When the (100) surface plane of C54-TiSi2 (3.6 Å film) is calculated with GGA-PBEsol, the work function is 3.98 eV. When TiSi2 (Fddd) is measured, the work function is 3.95 eV.